First-principles data

We ran DD-PBE0 on HSE06 geometries on a pair made of a hydrogen interstitial and a substitutional nitrogen impurity at the oxygen site in θ-Al<sub>2</sub>O<sub>3</sub> in C2/m (charge -1, spin 1/2, on the O site with 3 Al at a mean 1.83 Å, about Cs symmetry, nucleus: Al with 4 O at 1.78 to 1.84 Å, 2.18 Å from the atom with the most spin, mean of 2 alike) (remark: this charge is never the stable one; the isotropic part lacks core polarization) and found that its isotropic component of the aluminum-27 hyperfine interaction is 247 MHz and its axial part b of the aluminum-27 hyperfine interaction (A∥ = A<sub>iso</sub> + 2b) is 19.8 MHz.
We ran r²SCAN on HSE06 geometries on Be on Al's site next to C on N's site in wurtzite AlN in P63mc (charge -1, spin 1/2, about C3v symmetry, nucleus: Al with 4 N at 1.89 to 1.90 Å, 4.79 Å from the atom with the most spin, mean of 3 alike) (remark: the isotropic part lacks core polarization) and found that its isotropic component of the aluminum-27 hyperfine interaction is 8.85 MHz and its axial part b of the aluminum-27 hyperfine interaction (A∥ = A<sub>iso</sub> + 2b) is 1.12 MHz.